Computed values

Compound, Symmetry, System, Functional, Remark, Result
cubic strontium titanium trioxide, -, sodium at an interstitial site (Na_i), r2SCAN with HSE06 band edges + a hydrogenic model with r2SCAN's band mass, a lower state may be missing; the host's gap is unsure, transition level ε(+/0) measured from the VBM 3.33 eV; transition level ε(+/0) measured down from the CBM 0.00 eV
HfBeSi, #194, -, r2SCAN, -, unit-cell parameter a 3.696 angstrom; c-axis lattice parameter 7.103 angstrom
the product complex of the gas-phase reaction HfI4 + Si(OCH3)(OSiH3)3 → Hf(OSi(OSiH3)3)I3 + CH3I, -, singlet; second reactant: a molecular model of a methoxy group; surface modeled: silica, PW6B95-D3(BJ)//ωB97X-D3(BJ), not checked against measurements, "H_rel (298 K, separated reactants as zero) -125.8 kJ/mol"
an interstitial O2 molecule in amorphous Ga-Zn oxide (Ga:Zn = 1:2), -, "at a site beside a void where it rests at charge 0 as a triplet O2 molecule, with O bonded to no metal, and O bonded to no metal, Fermi level at the conduction band minimum, against O2 gas", r2SCAN, "a learned potential made the glass; not checked against measurements, and a related check on crystals missed; without dispersion; one site in one model; includes a lasting rearrangement of the glass", "E_form, charge state -1 0.40 eV"
amorphous phase of InGaZnO4 (3 K/ps quench), -, "O atom (bonded to 2 Ga and 2 Zn; 2.68 Å from the defect) at an O vacancy holding one H (charge +1; as H on metal; the missing O was bonded to 1 In and 2 Ga; nearest metals Ga at 1.5 Å, Ga at 2.0 Å, In at 2.5 Å, In at 3.2 Å and Ga at 3.6 Å)", r2SCAN, "not checked against measurements; a learned potential made the glass; includes a lasting rearrangement of the glass; without the cell's charged background, about 0.2 eV higher per unit of positive charge; with the core hole its sign may differ", initial-state ΔBE(O 1s) vs. the O mean in the defect-free film 0.35 eV; initial-state ΔBE(O 1s) vs. the same atom without the defect -0.47 eV
the gas-phase reaction YCp3(NH3) → YCp3 + NH3, -, -, ωB97M(2)//PBE0-D3(BJ), not checked against measurements, bond dissociation enthalpy at 298 K 77.1 kJ/mol
wurtzite AlN doped with 25% B on the cation sites, -, "stress-free, one quasi-random Al36B12N48 cell, single domain", r2SCAN+rVV10, not checked against measurements, "33 component of the piezoelectric stress tensor e 1.05 C m⁻²; 31 component of the piezoelectric stress tensor e -0.68 C m⁻²; 15 component of the piezoelectric stress tensor e -0.14 C m⁻²; effective piezoelectric stress coefficient e31,f of a clamped film -1.00 C m⁻²"
CCH2CHC* + O* → CCHCHC* + OH* on Rh(211), -, -, optB88-vdW//rev-vdW-DF2, not checked against measurements, "reaction energy relative to isolated adsorbed species, without coadsorbate interactions -0.39 eV"
(111)-oriented bixbyite In2O3 with a hydroxylated surface (bridging OH: 3.4 nm⁻²), -, "band of the Hf-O stretch of O bonded to Hf and three In (mixed with the skeletal bend at In bonded to six O; one mode per cell) at the reacting site after the step O-H* + HfCl4 → O-HfCl3* + HCl, 1.8 nm² cell", PBEsol, the product may have lower forms, mean bond length ⟨r⟩ of the stretching bonds 1.944 angstrom
gas-phase dissociative ionization e⁻ + IrMeF3 → IrF3 + CH3⁺ + 2 e⁻, -, -, r2SCAN-D4//ωB97X-D3(BJ), not checked against measurements; a ground state's spin is unsure, thermodynamic energy threshold E_thr at 0 K 12.46 eV
the reaction AlH3Br* + ScBr2* → AlH2Br* + ScHBr2* on Al/Sc-terminated Al3Sc(111), -, -, harmonic transition-state theory on RPBE//rev-vdW-DF2, a lower minimum lies just before the saddle; further bonds break past the saddle, "log10 of the forward rate constant in s⁻¹ at 200 °C, per site at unit coverages 12.5; log10 of the forward rate constant in s⁻¹ at 300 °C, per site at unit coverages 12.6; log10 of the forward rate constant in s⁻¹ at 400 °C, per site at unit coverages 12.7"
diarsenic triselenide, #12, "tungsten at the arsenic position (W_As), on the 4i site with 6 Se neighbours at a mean 2.68 Å", HSE06, a charge may not be stable; a further charge may be stable; this method missed its lab check, lowest stable charge state q -4 e
AlF3(s), R-3c, etch reaction AlF3(s) + 2 HNMe2(g) → AlF(NMe2)2(g) + 2 HF(g), RPBE//r2SCAN+rVV10, only r2SCAN+rVV10 has a lab check's verdict, overall ΔE per removed atom 3.92 eV
an SnS-type monolayer of GeSe, -, "at -2% strain along the zigzag axis with the other axis held, relaxed from a polar start", LDA, not checked against measurements, armchair component of the 2D stress (tension taken as positive) -0.58 N/m; 2D stress in the zigzag direction (tensile positive) -1.33 N/m
organosilicate glass (SiCOH) with 25% of its bridges as Si-CH2-Si (Si32C16O48H32 model), -, "reaction Si-C + H2 → Si-H + H-C of one molecule with one Si-C bond, at one 1.87 Å bond picked for a low product, with the attacked Si bonded to 2 O and 2 C, and the leaving C to 2 H and 2 Si at angles of 107°, 111° and 116° to the bond", r2SCAN+rVV10, the glass is a bond-switching model; other bonds change too, ZPE of the transition state minus that of the free gas and the empty glass 0.12 eV
"Si-O bond breaking by H2O, with assistance from H3PO4, in the water-solvated Si(OH)3-OSi(OH)3 cluster model of SiO2", -, "3 further explicit waters, etchant at 1 mol/L, associative path", r2SCAN-D4/SMD//B3LYP-D4, "this method missed its lab check; in ωB97M-V/SMD it lies below a neighboring minimum, so is no barrier from that side", Gibbs energy ΔG of transition state 2 (transfer of hydrogen) relative to the infinitely separated reactants at 25 °C 68.5 kJ/mol